compound  space group  method  shear modulus [GPa]  Young's modulus [GPa]
YNiF5  C2/c, No. 15  r2SCAN+U  39  104
Cu2Mg3(AsO4)4  P1, No. 1  r2SCAN+U  32  80
MgMnSi  P4/nmm  r2SCAN meta-GGA  48  118
silicon(IV) sulfide (SiS2)  P2_1/c, No. 14  r2SCAN+D4  11  26
NdCu4Ag  F-43m  r2SCAN meta-GGA  37  100
BiGaS3  P2_1/m, No. 11  r2SCAN+rVV10  10  27
Ga2SiTe  P-4m2  r2SCAN meta-GGA  36  90
BaSm2O4  Pnma, No. 62  r2SCAN meta-GGA  56  143
Ti5ZnGa3  P6_3/mcm, No. 193  r2SCAN meta-GGA  79  195
Ba2S3  P2_1/c, No. 14  r2SCAN meta-GGA  14  36
SrPbO2  P2_1/c, No. 14  r2SCAN meta-GGA  32  80
Fe6CoGe  P4/mmm, No. 123  r2SCAN meta-GGA  71  187
NaMg4P3  R-3m, No. 166  r2SCAN+rVV10  33  80
VCoAs  Pnma, No. 62  GGA-PBEsol  103  266
Sr9Bi3N2  P4/mmm, No. 123  r2SCAN+rVV10  27  66
cobalt dititanate (CoTi2O5)  Cmcm, No. 63  r2SCAN+U  70  188